- Ca8Si19O40F12 (P1): r2SCAN meta-GGA static k value 5
- NaMoO2(AsO4) (Pca21): r2SCAN meta-GGA static k value 11
- KAcO2 (P63/mmc): r2SCAN meta-GGA static k value 16
- AcBiO2Se (I4mm): r2SCAN meta-GGA static k value 49
- Ba3V2O8 (R-3m): r2SCAN meta-GGA static k value 19; vs experimental value: static permittivity = 13 (ceramic, at microwave frequency)
- Na2SO4 (C2): r2SCAN meta-GGA static k value 6; vs experimental value: Na2SO4 (Fddd): static permittivity = 7.9 (298 K)
- NiHfS2 (P3m1): r2SCAN meta-GGA static k value 27
- NaBP2O7 (P21/c): r2SCAN+rVV10 static k value 5